{"compound": "K2Sn2Se5", "space_group": "C2/c", "method": "r²SCAN", "computed band gap [eV]": 1.28}
{"compound": "CdSiN2", "space_group": "Pna21", "method": "HSE", "computed band gap [eV]": 2.86}
{"compound": "InAsS4", "space_group": "I-4", "method": "HSE", "computed band gap [eV]": 3.04}
{"compound": "CaPb15Zr16O48", "space_group": "Imm2", "method": "HSE", "computed band gap [eV]": 4.03}